## Ti3Pb (Cmcm)
PBEsol results
remark: without LO-TO splitting
highest-frequency Γ mode without LO–TO splitting: 270 cm-1

## TaCu₃ intermetallic (Pm3̄m)
SevenNet-0 (machine-learned potential) results
remark: without LO-TO splitting
highest-frequency Γ mode without LO–TO splitting: 229 cm-1